Calculated properties

Q: What does r²SCAN give for Fe3Al13 (R3c)?
A: The shear modulus μ is 73 GPa and the Young's modulus E is 185 GPa.

Task: estimate the r2SCAN+U result for Co<sub>3</sub>NaNiO<sub>8</sub> (C2/m, no. 12).
Answer: shear modulus μ 41 GPa and Young's modulus E 101 GPa

Task: estimate the r²SCAN result for HfN<sub>4</sub>Ti<sub>3</sub> (Cmmm, no. 65).
Answer: shear modulus μ 190 GPa and Young's modulus E 467 GPa

Q: What does r²SCAN give for La2Ru2Si2C (C2/m)?
A: The shear modulus μ is 52 GPa and the Young's modulus E is 135 GPa.

Task: estimate the r²SCAN result for pyrite-type CdSe2 (Pa-3).
Answer: shear modulus μ 21 GPa and Young's modulus E 57 GPa

Task: estimate the r²SCAN result for O<sub>20</sub>Sn<sub>7</sub>Ti<sub>3</sub> (Amm2, no. 38).
Answer: shear modulus μ 95 GPa and Young's modulus E 246 GPa

Q: What does r2SCAN+rVV10 give for O<sub>17</sub>Pb<sub>15</sub>Ti (Pmm2, no. 25)?
A: The shear modulus μ is 22 GPa and the Young's modulus E is 55 GPa.

Task: estimate the r²SCAN result for Ba<sub>2</sub>SiZn<sub>3</sub> (Cm, no. 8).
Answer: shear modulus μ 20 GPa and Young's modulus E 51 GPa